Calculated properties

hafnium monosilicide in Cmmm by GGA-PBEsol => lowest optical phonon at the zone centre (negative if imaginary) 97.17 cm⁻¹
Ru2CaSrO6 in I-42m, -0.5% biaxial strain in the (001) plane by GGA-PBE => magnetic moment 0.38 μB per atom
Ba2HfNbO6 in P4/mmm by GGA-PBEsol => lattice constant a 4.119 Å, lattice constant c 8.255 Å, density 7.611 g/cm³, mean distance to the nearest neighbour 2.218 Å
HfZrCrN3 in I4mm by WC => magnetic moment 0.41 μB per atom
InAlSc3YN6 in Pmm2, +1.6% uniaxial strain along [100], other dimensions held by GGA-PBEsol => hole mass (harmonic mean over directions) 0.451 m_e, energy relative to the unstrained cell 3.522 meV/atom, uniaxial stress, positive in tension 6.233 GPa
Cu2NiO4 in I4_1/a by GGA-PBEsol => density of states within about 0.4 eV of the Fermi level 0.537 states/eV per atom
Cd7S5Se2 in I-4m2 by GGA-PBEsol => calculated smallest direct gap 0.780 eV
TaWS2Se2 in P-6m2 by r²SCAN => density of states within about 0.2 eV of the Fermi level 0.414 states/eV per atom
zirconium titanate in Cmmm, -1.6% biaxial strain in the (100) plane by GGA-PBEsol => energy relative to the unstrained cell 10.23 meV/atom, mean in-plane stress, positive in tension -9.129 GPa
GaMg4Ni5 in P4/m by GGA-PBE => formation energy -0.23 eV per atom
BiSc2SbSe4Te2, free-standing 2D crystal, -2% biaxial strain in its plane by GGA-PBEsol => hole mass (harmonic mean over directions) 0.399 m_e, energy relative to the unstrained cell 6.820 meV/atom, mean in-plane stress, positive in tension -1.945 N/m
SnZrSi2O8 in Immm, -4.5% biaxial strain in the (001) plane by GGA-PBEsol => electron effective mass 0.98 electron masses